[rev-vdW-DF2] bare Mo(110), band of the rock of CH3 bonded to N (mixed with the antisymmetric N-C stretch of CH3 bonded to N; the 4th highest in wavenumber of 4 such; one mode per cell) at the reacting site before the step NMe2* + H* → HNMe2 (earlier: HNMe2 dissociates at a bond to H), 1.1 nm² cell (remark: not checked against measurements): infrared intensity (per cell, field normal to the surface) = 0.0 km/mol
[PBEsol on r2SCAN+rVV10 geometries] 8-formula-unit SrTiO3 perovskite supercell with 1 Ba substituted for Sr and 1 Hf for Ti, one quasi-random cell, stress-free, space group R3, pseudocubic axes a ≤ b ≤ c (remark: this method missed its lab check): optical permittivity along a = 5.82, optical permittivity along b = 5.82, optical permittivity along c = 5.82
[optB86b-vdW] a bilayer of ZrSSe (S-Zr-Se from the bottom) on ZrSSe (Se-Zr-S from the bottom) in AcB BcA stacking, sites lettered from the bottom, anions in capitals (remark: not checked against measurements; sensitive to the choice of valence shells): energy relative to AcB CaB stacking = 61.16 meV per unit cell, interlayer spacing between the facing atomic planes = 3.453 Å
[DFT-PBEsol] diffusion of the F interstitial or interstitialcy along the (10-12) twin boundary in WC-type TaN (remark: not checked against measurements): migration barrier (along [1-210]) = 1.70 eV
[DFT (r2SCAN)] ZrSi2 (Cmcm), interstitial Be: Bader charge of Be = 1.47 e, magnetic moment of Be = 0 μB, relaxation volume = 6.7 Å³, shortest Be-Si distance = 2.20 Å, shortest Be-Zr distance = 2.83 Å
[DD-RSH-CAM] Ge4Se3S (P-1), Bi on S's site, an ordered alloy (remark: a charge may not be stable; a further charge may be stable; this method missed its lab check): highest stable charge = 1 e
[r2SCAN on HSE06 geometries] β-N4Si3, nearest-neighbor Ti_Si–Si_N pair, charge 0, spin 1/2, on the N site with 3 Si at a mean 1.73 Å, about Cs symmetry, nucleus: Ti with 4 N at 2.15 to 2.52 Å and 1 Si at 2.32 Å, part of the defect and with the most spin (remark: transition-metal guests' couplings missed their lab check; much of the isotropic part may be the PAW potential's error; the orbital term is left out, and may be large; in a test radical the isotropic part was over 25% off the all-electron value): isotropic ⁴⁷Ti hyperfine coupling a = 24.4 MHz
[DFT (LDA)] polar orthorhombic (Pca21) Hf0.75Zr0.25O2 with Ge on 3.12% of the cation sites, stress-free, one quasi-random Hf23Zr8GeO64 cell, single domain, axis 1 the long one and 3 along the polarization as counted from fluorite (remark: not checked against measurements): elastic constant C11 = 395 GPa, elastic constant C22 = 404 GPa, elastic constant C33 = 396 GPa, elastic constant C23 = 138 GPa, elastic constant C13 = 125 GPa, elastic constant C12 = 158 GPa